## BaCaZn2 (Amm2)
r2SCAN results
resistivity–mean free path product along the worst axis: 73.0 ×10⁻¹⁶ Ω m²
current spin polarization: 4 %

## intermetallic Mg6RhPt2 (P-3m1)
r2SCAN results
4d-projected electron count per Rh site in the occupied bands: 9.0
occupied Rh 4d band centre relative to EF: -2.15 eV
5d-projected electron count per Pt site in the occupied bands: 9.4
occupied Pt 5d band centre relative to EF: -3.55 eV

## LiPbClF2 (Cmcm)
r2SCAN results
hole effective mass along [100]: 1.1 m0
mh* along c: 5.2 m0
effective hole mass parallel to b: 22 m0

## KAsBr4 (C2/c)
r2SCAN+rVV10 results
E_form: -0.96 eV atom⁻¹

## Ba2AmTeO6 (R-3)
r2SCAN results
E_form: -2.50 eV atom⁻¹

## titanium platinum carbide (Ti5Pt2C3) (R-3m)
r2SCAN results
average Bader charge of Ti: 1.65 e
average Bader charge of Pt: -1.22 e
average Bader charge of C: -1.93 e

## intermetallic Co4Zn5 (I4/mmm)
r2SCAN results
ε′(633 nm): 0.46
absorptive part ε2 of the complex permittivity for 633 nm light: 14

## potassium nickel fluoride (K4NiF6) (R-3c)
r2SCAN+U results
average Bader charge of K: 0.88 e
average Bader charge of Ni: 1.44 e
average Bader charge of F: -0.83 e

## intermetallic V3Fe4Zn (R-3m)
r2SCAN results
reflectance at 450 nm: 55 %
reflectance at 550 nm: 49 %
reflectance at 633 nm: 50 %
reflectance at 650 nm: 51 %

## barium bismuth manganese sulfide (Ba2BiMnS5) (Cmc21)
r2SCAN+rVV10 results
average spin moment per Mn atom including induced moments: 4 μ_B

## Tl3CrSb2Te6 (C2/m)
r2SCAN+rVV10 results
mean atoms-in-molecules (AIM) basin volume for Tl: 31.5 Å3
mean atoms-in-molecules (AIM) basin volume for Cr: 12.9 Å3
mean atoms-in-molecules (AIM) basin volume for Sb: 25.3 Å3
mean atoms-in-molecules (AIM) basin volume for Te: 36.9 Å3

## CoZn2Si (P63/mmc)
r2SCAN results
volume: 12.9 Å^3/atom